HSE06-D3(BJ)//r2SCAN+rVV10 predicts that the reaction Al* + 3 F* + Sn(acac)2(g) → Al vacancy + AlF2(acac)(g) + SnF(acac)(g) at a top Al atom (originally bonded to 2 O and 2 F) on amorphous Al2O3 with 7.2 F per nm² (1.11 nm² cell) (remark: r2SCAN+rVV10 missed its lab check on which materials etch; one patch of a glass that a learned potential made; the surface is metastable, as it has a lower form) has an overall reaction energy per atom removed of 1.79 eV.

r2SCAN meta-GGA predicts that zinc-blende SiC (3C, F-43m) with 6.25% Sb substitution on the C sublattice (3.0×10²¹ dopants/cm³) (without spin-orbit coupling, periodic arrangement of neutral dopant atoms, undoped bulk r2SCAN cell dimensions) (remark: not checked against measurements) has a v_doped/v_undoped (band velocity at the Fermi surface, supercell folding corrected) of 1.02, an unfolded spectral weight at the Fermi wave vector kF of 71 %, a contribution of antimony orbitals to the band on the Fermi surface (FS) of 9.6 % and a projected weight of the undoped band on the atom to be replaced, at the Fermi surface of 1.5 %.

DD-RSH-CAM gives an interstitial Au atom in t-zirconia (remark: the guest may have taken a host atom's site; this charge state isn't settled) a nearest-neighbour Au–O distance, charge state -1 of 2.41 angstrom.

scalar-relativistic CCSD(T) predicts that a pair of neutral O and Ar atoms in vacuum (zero of energy at infinitely separated atoms, lowest electronic state obtained) (remark: not checked against measurements) has a two-body interaction energy at 0.1 Å separation of 10680.3 eV, a two-body interaction energy at 0.125 Å separation of 7504.6 eV, a two-body interaction energy at 0.15 Å separation of 5546.4 eV, a two-body interaction energy at 0.2 Å separation of 3295.7 eV, a two-body interaction energy at 0.25 Å separation of 2082.2 eV and a two-body interaction energy at 0.3 Å separation of 1380.3 eV.